1. Au3AlN20O56 (10-2) surface in #2: r2SCAN+rVV10 ionization energy 7.91 eV
2. magnesite (MgCO3), (10-14) face: DFT (r2SCAN) ionization energy 7.10 eV
3. Ga2Te5 (110) surface in #87: r2SCAN+rVV10 ionization energy 5.17 eV
4. Co2Te3O8 in C2/c, (111) surface: r2SCAN+rVV10 ionization energy 4.80 eV
5. NiSb2O4 in P42/mbc, (110) surface: r2SCAN+U ionization energy 6.21 eV
6. KScSe4 in P4/nbm, (001) surface: r2SCAN+rVV10 ionization energy 0.89 eV
7. NiTaK2Se4 (001) surface in #15: r2SCAN+rVV10 ionization energy 4.11 eV
8. stannite-type HgCu2GeTe4 (001) surface: r2SCAN+rVV10 ionization energy 4.79 eV
9. La2NiMnO6 in P21/c, (111) surface: DFT (r2SCAN) ionization energy 5.51 eV
10. Y2Se3O12 (100) surface in #60: DFT (r2SCAN) ionization energy 7.83 eV
11. ZnBa2O3 (10-1) surface in #15: DFT (r2SCAN) ionization energy 3.61 eV
12. columbite-type V2MgO6 (010) surface: DFT (r2SCAN) ionization energy 8.41 eV
13. Ca2Rb3F7 (001) surface in #139: DFT (r2SCAN) ionization energy 6.85 eV
14. AlGdO3 perovskite (121) surface in #62: DFT (r2SCAN) ionization energy 6.63 eV
15. Ag2GeS3 (100) surface in #36: r2SCAN+rVV10 ionization energy 5.91 eV
16. ScCsTe2 (0001) surface in #194: DFT (r2SCAN) ionization energy 1.16 eV
17. zincblende GaSb (110) surface in #216: DFT-LDA ionization energy 4.64 eV; vs experiment: ionisation energy = 4.76 eV (single crystal, (110) face, photoelectric threshold)
18. ilmenite KSbO3 (0001) surface: DFT (r2SCAN) ionization energy 4.15 eV
19. CaFe2O4-type Y2SrO4 (001) surface: DFT (r2SCAN) ionization energy 5.36 eV
20. KLaSiC4N8 (001) surface in #18: DFT (r2SCAN) ionization energy 6.39 eV
21. Sr3Al3N5 in P-1, (10-1) surface: DFT (r2SCAN) ionization energy 2.52 eV
22. HgMgSe2 (010) surface in #31: DFT (r2SCAN) ionization energy 6.01 eV
23. wurtzite-stannite CdLi2GeS4 (010) surface: DFT (r2SCAN) ionization energy 6.29 eV
24. V2Te2O9 (010) surface in #43: DFT (r2SCAN) ionization energy 8.70 eV
25. Mn2Mg3LaO8 (010) surface in #38: DFT (r2SCAN) ionization energy 5.07 eV
26. hexagonal Y2O2S (01-11) surface in #164: DFT (r2SCAN) ionization energy 5.40 eV
27. CaGe2B2O8 in P-1, (1-10) surface: r2SCAN+rVV10 ionization energy 6.57 eV
28. Ti2Ca2SrO7 (100) surface in #36: DFT (r2SCAN) ionization energy 4.66 eV
29. Ca4Zr3O10 in Pbca, (001) surface: DFT (r2SCAN) ionization energy 4.91 eV
30. LiGeTe2 in P-1, (100) surface: r2SCAN+rVV10 ionization energy 4.65 eV
31. LaCuTeS in P21/c, (11-1) surface: DFT (r2SCAN) ionization energy 4.73 eV
32. Bi2SiTe4 (0001) surface in #166: r2SCAN+rVV10 ionization energy 5.08 eV